crystal	symmetry	case	measured	method	result
wurtzite AsGa	-	-	AsGa (phase not stated): band gap 1.42 eV (crystalline material)	GW (G0W0 from PBE)	computed band gap 1.0 eV
BiF₂N₂V	Cmmm, orthorhombic	sheared by +4.5% between the [001] and [100] axes	-	MACE-MPA-0 (machine-learned potential)	E(ε) − E(0) 6.014 meV per atom; τ 2.962 GPa